compound, symmetry, case, functional, remark, result
m-HfO2, -, "oxygen–niobium complex (O_i–Nb_Hf), charge -1, atom: Hf with 8 O at 2.04 to 2.36 Å, 2.2 Å from the defect", r²SCAN ΔSCF, "such values missed their lab check, which had only other elements; the frozen core may make Hf's shifts 10 to 20% too large", "EB(Hf 4f) − EB(Hf 4f, perfect crystal) -0.27 eV; initial-state Hf 4f binding-energy shift with respect to the pristine crystal -0.20 eV; final-state relaxation contribution to the Hf 4f BE shift from the perfect-lattice value -0.07 eV"
monoclinic HfO2(001)/amorphous SiO2 stack, -, Hf atom (bonded to 8 O at 2.05 to 2.60 Å; 3.3 Å from the defect's centre; 1.4 Å into the monoclinic HfO2 from the interface) at an O vacancy with added N (charge +2; spin moment 1 μB; 0.3 Å into the amorphous SiO2 from the interface) in a stack, HSE06 ΔSCF, atoms' shifts narrowly missed their lab check; one small model of the interface; the mean of any spin-split line; includes a wider rearrangement of the stack; atoms move off their sites; the frozen core made Hf's shifts 21% too large in test molecules, "EB(Hf 4f, with defect) − EB(Hf 4f, same atom without defect) 0.80 eV"
rhombohedral LaAlO3, "R-3c, rhombohedral", "vacancy–hafnium complex (Vac_O–Hf_Al), charge +1, atom: Hf with 5 O at 2.01 to 2.03 Å, part of the defect", r²SCAN ΔSCF, "such values missed their lab check, which had only other elements; the frozen core may make Hf's shifts 10 to 20% too large", Hf 4f core-level binding energy shift relative to substitutional Hf on the Al site in charge state +1 -0.11 eV; initial-state Hf 4f binding-energy shift with respect to the Hf_Al defect with charge +1 0.15 eV; Hf 4f XPS shift due to final-state effects (referenced to hafnium substituting for aluminum in the +1 charge state) -0.26 eV
orthorhombic Hf0.5Zr0.5O2 between TiN(111) electrodes with 5.6 more O per nm², -, Hf atom (bonded to 6 O at 2.00 to 2.28 Å; 2.1 Å from the defect's centre; 2.8 Å into the orthorhombic Hf0.5Zr0.5O2 from the electrode's outer plane that the polarization points towards) at an O vacancy (3.9 Å into the orthorhombic Hf0.5Zr0.5O2 from the electrode's outer plane that the polarization points towards) in a stack, PBEsol ΔSCF on r²SCAN geometries, "atoms' shifts narrowly missed their lab check; one small model of the interface; the oxide has a head-to-head domain wall; without the defect, a final state screened by an electron from the metal, up to 1 eV under the poorly screened one; a final state screened by an electron from the metal, up to 1 eV under the poorly screened one; the frozen core made Hf's shifts 21% too large in test molecules", "EB(Hf 4f, with defect) − EB(Hf 4f, same atom without defect) -0.56 eV; initial-state component of the Hf 4f CLS vs. the same atom in the defect-free cell -0.33 eV; final-state contribution to the Hf 4f core-level shift relative to the same atom without the defect -0.23 eV"
HfO2/SiO2 on Si(001), -, Hf atom (bonded to 5 O at 1.98 to 2.25 Å; 2.0 Å from the defect's centre; 2.7 Å into the amorphous HfO2 from the SiO2/HfO2 interface nearest the channel's upper face) at an O vacancy (charge 0; 3.5 Å into the amorphous HfO2 from the SiO2/HfO2 interface nearest the channel's upper face) in a stack, r²SCAN ΔSCF on HSE06 geometries, atoms' shifts narrowly missed their lab check; one small model of the interface; a final state kept from drawing electrons into an empty level; the frozen core made Hf's shifts 21% too large in test molecules, ΔBE(Hf 4f) vs. the interior mean of defect-free amorphous HfO2 -1.08 eV
a-HfO2/a-InGaZn4O7 stack, -, Hf atom (bonded to 6 O at 1.91 to 2.41 Å; 4.2 Å from the defect's centre; 4.1 Å into the amorphous HfO2 from the interface) at an O vacancy with added H (charge +3; 5.1 Å into the amorphous HfO2 from the interface) in a stack, HSE06 ΔSCF, atoms' shifts narrowly missed their lab check; one small model of the interface; includes a wider rearrangement of the stack; atoms move off their sites; the passivant doesn't stay bonded at the defect; the defect has rebonded away from its first site; the frozen core made Hf's shifts 21% too large in test molecules, "EB(Hf 4f, with defect) − EB(Hf 4f, same atom without defect) 0.38 eV"
a-Hf0.5Zr0.5O2/a-SiO2 stack, -, Hf atom (bonded to 6 O at 1.96 to 2.62 Å; 4.6 Å from the defect's centre; 1.7 Å into the amorphous Hf0.5Zr0.5O2 from the interface) at interstitial H (charge +1; 1.7 Å into the amorphous SiO2 from the interface) in a stack, r²SCAN ΔSCF on HSE06 geometries, atoms' shifts narrowly missed their lab check; one small model of the interface; the frozen core made Hf's shifts 21% too large in test molecules, "EB(Hf 4f, with defect) − EB(Hf 4f, same atom without defect) 0.30 eV"
hexagonal La2O3, P-3m1, "Hf on La's site next to Hf on La's site, charge +2, on the O site with 4 La at 2.37 to 2.45 Å, atom: Hf with 6 O at 2.07 to 2.22 Å, part of the defect", r²SCAN ΔSCF, "such values missed their lab check, which had only other elements; the frozen core may make Hf's shifts 10 to 20% too large", Hf 4f core-level binding energy shift relative to substitutional Hf on the La site in charge state +1 0.09 eV; initial-state Hf 4f binding-energy shift with respect to the Hf_La defect with charge +1 0.07 eV; Hf 4f XPS shift due to final-state effects (referenced to hafnium substituting for lanthanum in the +1 charge state) 0.02 eV